First-principles data

substrate-free HfO2 film 6 cation layers thick, cut parallel to the (-111) plane of the monoclinic P21/c crystal, 2 × H2O on each surface, 2 Al replacing Hf with 1 O vacancy per 44 Å², dopants in cation layer 1 | r²SCAN+rVV10 (remark: not checked against measurements; includes a lasting rearrangement of the host) | avg. effective CN of Al: 4.5 | average bond length around aluminum: 1.819 Å | mean net atomic charge of Al from Bader analysis: 2.50 e | smallest aluminum–aluminum spacing: 2.60 Å | closest Al-to-O-vacancy distance: 2.31 Å | bond-vector change averaged over bonds far from the dopants: 0.00 Å